First-principles data

[ωB97M-V/C-PCM//B3LYP-D4] H3PO4-assisted hydrolysis of the Si–N bond in the silicon nitride cluster model Si(OH)3-NHSiF3 in aqueous solution, 1 M etchant, 3 more waters treated explicitly, associative channel (remark: this method missed its lab check; ωB97M-V's Si-N barriers are far below those from measured etch rates): activation free energy at 25 °C (largest rise from the reactants or any earlier minimum) = 83.9 kJ mol⁻¹, log10 of the Eyring rate constant per bond (s⁻¹) at 25 °C and 1 M etchant = -1.9
[ωB97M-V/SMD//B3LYP-D4] the aqueous cleavage of the Si-O bond of Si(NH2)2(OH)-OSiH3 (a cluster model of silicon oxynitride) by H3PO4 with H3O⁺, 3 further explicit waters, etchant at 1 mol/L, its parts already together, associative path (remark: this method missed its lab check; probably overstates the barrier, as another protonated group would leave first): activation free energy at 25 °C (largest rise from the reactants or any earlier minimum) = 45.6 kJ mol⁻¹, log10 of the reaction rate per bond in 1/s from the Eyring equation at 25 °C with the preassociated etchant complex at 1 M = 4.8
[PBE0-D3(BJ)/SMD//B3LYP-D4] aqueous Ge(OH)3-OGe(OH)3 + HF reaction (Ge–O cleavage, GeO2 cluster model), 1 M etchant, 4 more waters treated explicitly, associative channel (remark: this method missed its lab check): Gibbs free energy barrier at 25 °C (largest rise from the reactants or any preceding minimum, including off-path minima) = 37.5 kJ mol⁻¹, log10 of the Eyring rate constant per bond (s⁻¹) at 25 °C and 1 M etchant = 6.2
[LC-ωPBE-D3(BJ)/SMD//B3LYP-D4] aqueous GaCl2(H2O)-NHGa(OH)2(H2O) + HF reaction (Ga–N cleavage, GaN cluster model), 3 extra explicit H2O, [etchant] = 1 M, incoming ligand coordinates to the metal first (remark: this method missed its lab check; the metal has fewer neighbors than in many solids, so may react far more easily than its film; the metal may hold too few waters; ωB97M-V's barriers on metals are below measured ones; forms with a further bridge, which can be much lower, were left out): activation free energy at 25 °C (largest rise from the reactants or any earlier minimum) = 65.5 kJ mol⁻¹, log10 of the Eyring rate constant per bond (s⁻¹) at 25 °C and 1 M etchant = 1.3
[ωB97M-V/SMD//B3LYP-D4] oxidation of the Ga–P bond in the GaP cluster model Ga(OH)2(H2O)-PH2 by H2O2 in aqueous solution, 1 mol L⁻¹ etchant, stepwise oxidation mechanism, no extra explicit waters (remark: this method missed its lab check; B3LYP-D4 and ωB97M-V disagree, so the saddle may be misplaced; probably too high, as this functional overestimates saddles with a long O-O bond; the metal has fewer neighbors than in many solids, so may react far more easily than its film; the metal may hold too few waters; ωB97M-V's barriers on metals are below measured ones): activation free energy at 25 °C (largest rise from the reactants or any earlier minimum) = 99.0 kJ mol⁻¹, log10 of the Eyring rate constant per bond (s⁻¹) at 25 °C and 1 M etchant = -4.6
[r2SCAN-D4/SMD//B3LYP-D4] reaction in which HF2⁻, accompanied by NH4⁺, splits the Si–N bond of the silicon nitride model fragment Si(OH)F2-NHSiH3 in an aqueous medium, 3 extra explicit H2O, [preassociated etchant] = 1 M, associative mechanism (remark: this method missed its lab check; ωB97M-V's Si-N barriers are far below those from measured etch rates): activation free energy at 25 °C (largest rise from the reactants or any earlier minimum) = 26.6 kJ mol⁻¹, log10 of the reaction rate per bond in 1/s from the Eyring equation at 25 °C with the preassociated etchant complex at 1 M = 8.1
[ωB97M-V/C-PCM//B3LYP-D4] aqueous Hf(OH)F2-OHf(OH)3 + HCl reaction (Hf–O cleavage, HfO2 cluster model), 3 more waters included explicitly, 1 mol dm⁻³ etchant with its components already associated, metal first takes up the new ligand (remark: this method missed its lab check; the metal has fewer neighbors than in many solids, so may react far more easily than its film; the metal may hold too few waters; ωB97M-V's barriers on metals are below measured ones; forms with a further bridge, which can be much lower, were left out): activation free energy at 25 °C (largest rise from the reactants or any earlier minimum) = 75.0 kJ mol⁻¹, log10 of the reaction rate per bond in 1/s from the Eyring equation at 25 °C with the preassociated etchant complex at 1 M = -0.3
[r2SCAN-D4/SMD//B3LYP-D4] the aqueous cleavage of the Si-O bond of Si(OSiH3)(OH)2-OSiH3 (a cluster model of SiO2) by F⁻, no further explicit waters, etchant at 1 mol/L, associative path (remark: this method missed its lab check; with so few waters the barrier may be far off): activation free energy at 25 °C (largest rise from the reactants or any earlier minimum) = 40.9 kJ mol⁻¹, log10 of the Eyring rate constant per bond (s⁻¹) at 25 °C and 1 M etchant = 5.6
[r2SCAN-D4/SMD//B3LYP-D4] the aqueous oxidation of the Si-H bond of SiH-H on an edge of a ten-atom cage cut from silicon and capped with H, as on a (100) face (a cluster model of silicon) by peracetic acid with HF, 3 further explicit waters, etchant at 1 mol/L, its parts already together, one-step oxidation (remark: this method missed its lab check; another saddle is lower in this method): activation free energy at 25 °C (largest rise from the reactants or any earlier minimum) = 81.1 kJ mol⁻¹, log10 of the reaction rate per bond in 1/s from the Eyring equation at 25 °C with the preassociated etchant complex at 1 M = -1.4
[PBE0-D3(BJ)/SMD//B3LYP-D4] aqueous Sn–N bond cleavage by H2O in SnF3-NHSn(OH)3 (oxidized Sn nitride surface cluster), hydrolysis in pure H₂O, 3 explicit waters in addition to the reactants (remark: this method missed its lab check; the metal has fewer neighbors than in many solids, so may react far more easily than its film; the metal may hold too few waters; ωB97M-V's barriers on metals are below measured ones; forms with a further bridge, which can be much lower, were left out): activation free energy at 25 °C (largest rise from the reactants or any earlier minimum) = 85.6 kJ mol⁻¹, lg(k/s⁻¹) per bond from Eyring theory in pure H2O at 25 °C = -2.2
[PBE0-D3(BJ)/SMD//B3LYP-D4] silicon nitride wet-etch step in which aqueous F⁻ with NH4⁺ breaks the Si-N bond of the model cluster Si(NHSiH3)F2-NHSiH3, 3 extra explicit water molecules, etchant 1 M with components pre-complexed, second non-lowest alternative, associative route (remark: this method missed its lab check; ωB97M-V's Si-N barriers are far below those from measured etch rates): activation free energy at 25 °C (largest rise from the reactants or any earlier minimum) = 54.9 kJ mol⁻¹
[r2SCAN-D4/SMD//B3LYP-D4] the aqueous cleavage of the Si-O bond of SiF3-OAl(OH)2(H2O) (a cluster model of a silicate of Al) by HF2⁻, 3 further explicit waters, etchant at 1 mol/L, associative path (remark: this method missed its lab check; another path, with a much lower barrier, may be taken instead; the metal has fewer neighbors than in many solids, so may react far more easily than its film; the metal may hold too few waters; forms with a further bridge, which can be much lower, were left out): activation free energy at 25 °C (largest rise from the reactants or any earlier minimum) = 43.6 kJ mol⁻¹, log10 of the Eyring rate constant per bond (s⁻¹) at 25 °C and 1 M etchant = 5.2